{"compound": "PtCu₃ intermetallic", "space_group": "Pm-3m", "system": "(001)-plane biaxial strain: -1.2%", "method": "SevenNet-0 (machine-learned potential)", "remark": "without LO-TO splitting", "ω_max(Γ) [cm^-1]": 222}
{"compound": "CsBaSbBr₆", "space_group": "P312", "method": "r2SCAN meta-GGA", "remark": "without LO-TO splitting", "ω_max(Γ) [cm^-1]": 156}
{"compound": "Mg₄HfSnO₈ (magnesium hafnium tin oxide)", "space_group": "F-43m", "method": "r2SCAN meta-GGA", "remark": "without LO-TO splitting", "ω_max(Γ) [cm^-1]": 783}
{"compound": "TiCuAl2", "space_group": "P4/mmm", "system": "on the lattice of ScCuAl2", "method": "DFT-LDA", "remark": "without LO-TO splitting", "ω_max(Γ) [cm^-1]": 328}
{"compound": "CsMg₄Sb₃ (cesium magnesium antimonide)", "space_group": "P4/mmm", "system": "at p = 2 GPa", "method": "MACE-MPA-0 (machine-learned potential)", "remark": "without LO-TO splitting", "ω_max(Γ) [cm^-1]": 261}
{"compound": "VPd₇ intermetallic", "space_group": "I4/mmm", "system": "+1% uniaxial deformation along [110]", "method": "HSE06 hybrid DFT", "remark": "without LO-TO splitting", "ω_max(Γ) [cm^-1]": 238}
{"compound": "Rh₄Ni intermetallic", "space_group": "I4/m", "method": "HSE03", "remark": "without LO-TO splitting", "ω_max(Γ) [cm^-1]": 225}
{"compound": "Pb2SeTe", "space_group": "R-3m", "method": "r2SCAN meta-GGA", "remark": "without LO-TO splitting", "ω_max(Γ) [cm^-1]": 140}
{"compound": "TaMo₅ intermetallic", "space_group": "Cmmm", "system": "(001)-plane biaxial strain: +2%", "method": "GGA-PBEsol", "remark": "without LO-TO splitting", "ω_max(Γ) [cm^-1]": 261}
{"compound": "BaZnTiSe₄ (barium zinc titanium selenide)", "space_group": "P4/nbm", "method": "r2SCAN meta-GGA", "remark": "without LO-TO splitting", "ω_max(Γ) [cm^-1]": 352}
{"compound": "ScTlGeBr6", "space_group": "P312", "method": "r2SCAN meta-GGA", "remark": "without LO-TO splitting", "ω_max(Γ) [cm^-1]": 242}
{"compound": "CdZn₂S₂Se", "space_group": "C222", "system": "(001)-plane biaxial strain: +0.5%", "method": "Stillinger-Weber (force field)", "remark": "doubtful: it relaxed to a cell whose proportions differ from the given one's by over 8%; without LO-TO splitting", "ω_max(Γ) [cm^-1]": 383}
{"compound": "Mn₂AlGe (manganese aluminum germanide)", "space_group": "I4mm", "method": "PET-OMat-S (machine-learned potential)", "remark": "without LO-TO splitting", "ω_max(Γ) [cm^-1]": 384}
{"compound": "Mg₄SSe₃", "space_group": "Pm-3m", "system": "at p = 9 GPa", "method": "GGA-PBEsol", "remark": "without LO-TO splitting", "ω_max(Γ) [cm^-1]": 309}
{"compound": "Cu₃Sc₃SiSe₈", "space_group": "P-4", "system": "(001)-plane biaxial strain: -1.2%", "method": "r2SCAN meta-GGA", "remark": "without LO-TO splitting", "ω_max(Γ) [cm^-1]": 405}
{"compound": "GaAl₂PBi₂", "space_group": "P3m1", "method": "GGA-PBEsol", "remark": "without LO-TO splitting", "ω_max(Γ) [cm^-1]": 408}
{"compound": "Au₇Si (gold silicide)", "space_group": "Fm-3m", "method": "vdW-DF-cx", "remark": "without LO-TO splitting", "ω_max(Γ) [cm^-1]": 172}
{"compound": "SP₂O₆F₂", "space_group": "P-3", "method": "rVV10", "remark": "without LO-TO splitting", "ω_max(Γ) [cm^-1]": 983}
{"compound": "molybdenum monoarsenide", "space_group": "P-6m2", "method": "GGA-PBEsol", "remark": "without LO-TO splitting", "ω_max(Γ) [cm^-1]": 298}
{"compound": "Sb₃Se₂", "space_group": "R-3m", "method": "WC", "remark": "without LO-TO splitting", "ω_max(Γ) [cm^-1]": 177}
{"compound": "NbSnSeTe₃", "space_group": "P3m1", "method": "rVV10", "remark": "without LO-TO splitting", "ω_max(Γ) [cm^-1]": 249}
{"compound": "L12 Ni3Co", "space_group": "Pm-3m", "system": "+1.6% biaxial strain in the (001) plane", "method": "r2SCAN meta-GGA", "remark": "doubtful: the cells may be in different spin or electronic states, so their differences needn't come from the stated change; without LO-TO splitting", "ω_max(Γ) [cm^-1]": 306}
{"compound": "ZnSn₂ intermetallic", "space_group": "Fm-3m", "method": "PET-OMat-S (machine-learned potential)", "remark": "without LO-TO splitting", "ω_max(Γ) [cm^-1]": 103}
{"compound": "RbAgPo", "space_group": "P4/nmm", "method": "SOGGA", "remark": "without LO-TO splitting", "ω_max(Γ) [cm^-1]": 102}